Calculated properties

With r2SCAN+rVV10, we obtain for a vacuum-separated Hf0.5Zr0.5O2 (001) slab containing 6 cation planes and constructed from the non-centrosymmetric orthorhombic structure (space group Pca2_1) (polar axis c, Hf and Zr in alternate planes, with 2 × (OH⁻ added on the positive face and H⁺ added on the negative face) per 26 Å² cell, faces named by its polarization as cut) (remark: not checked against measurements; the film left that phase as it relaxed, and what it became depends on the search) an average metal–oxygen bond distance for O bonded to 2 cations at the positively poled surface of 1.99 Å, a mean Bader charge qB of μ_2-O at the surface on the positive side of the polarization of -1.24 e, an average metal–oxygen bond distance for O bonded to 3 cations at the positively poled surface of 2.12 Å, a mean Bader charge qB of μ_3-O at the surface on the positive side of the polarization of -1.32 e, a ⟨d(M–OH)⟩ for μ_2-OH on the P+ face of 2.17 Å and an average Bader charge of OH coordinated to 2 cations on the positively polarized surface of -0.68 e.

With r2SCAN+rVV10, we obtain for an unsupported (100) nanosheet comprising 6 cationic layers of antipolar Pbca-ZrO2 (indexing cell: 10.1 × 5.3 × 5.1 Å, supercell: 2×1, surfaces: bare) (remark: not checked against measurements) a ⟨dM–O⟩ for surface μ_2-O of 1.99 Å, a mean net Bader charge of surface O coordinated to 2 metal atoms of -1.24 e, a ⟨dM–O⟩ for surface μ_4-O of 2.25 Å and a mean net Bader charge of surface O coordinated to 4 metal atoms of -1.37 e.